amorphous In-Ga-Zn-O (In:Ga:Zn = 5:1:6), In atom (neighbours O at 2.06, 2.10, 2.20 and 2.28 Å; H at 1.80 Å; nearest metal Zn at 2.97 Å; 1.8 Å from the defect) at an O vacancy holding one H (charge +1; as H on metal; the missing O was bonded to 2 In and 2 Zn; nearest metals Zn at 2.0 Å, In at 2.3 Å, Zn at 2.4 Å, In at 2.5 Å and Zn at 2.9 Å) by HSE06 on r2SCAN geometries (remark: such values missed their lab check, which had only other elements; a learned potential made the glass) => ¹¹⁵In quadrupolar coupling constant C_Q -235 MHz, quadrupolar asymmetry parameter η_Q 0.41
SiOCH, modeled as methylated amorphous SiO2 with 2.8 Si-CH3 and 1.4 OH per nm², diethyl sulfide adsorbed, 1.45 nm² surface unit cell, gas-phase pressure of 10 Pa by transition-state theory on HSE06-D3(BJ)//r2SCAN+rVV10 (remark: not checked against measurements; one patch of a glass that a learned potential made; the slab may have a lower form) => log10 of the equilibrium fractional coverage by the intact molecule at 250 °C, ignoring reactions -5.4